Calculations on gaseous IrCl3 (10 Pa in 100 Pa of N2) with unimolecular rate theory on ωB97M-V//PBE0-D3(BJ) (remark: this method missed its lab check on main-group rates; the vapour is mostly oligomers, which may decompose faster; faster routes may be missing; spin-orbit coupling is treated only roughly) yield a log10 of the upper-bound overall rate of one-step unimolecular decomposition through the monomer in s⁻¹ at 100 °C of -25.0, a log10 of the upper-bound overall rate of one-step unimolecular decomposition through the monomer in s⁻¹ at 200 °C of -15.7, a log10 of the upper-bound overall rate of one-step unimolecular decomposition through the monomer in s⁻¹ at 300 °C of -9.7, a log10 of the upper-bound overall rate of one-step unimolecular decomposition through the monomer in s⁻¹ at 400 °C of -5.7 and a temperature at which an upper bound on the total one-step unimolecular decomposition rate by way of monomers reaches 0.01 s⁻¹ of 580 °C.